We ran DFT (r2SCAN) on a (11-20) slab of WHfN2 (space group P-6m2) (4.4 Å thick film) and found that its workfunction is 4.12 eV.

We ran DFT (PBEsol) on the neutral point defect v(N) (site 1 of 2) in Ti3HfC2N2 (space group Pmm2) (32-atom host supercell) and found that its average nearest-neighbor outward relaxation at the defect site is 0.079 angstrom and its max. displacement of host atoms is 0.125 angstrom.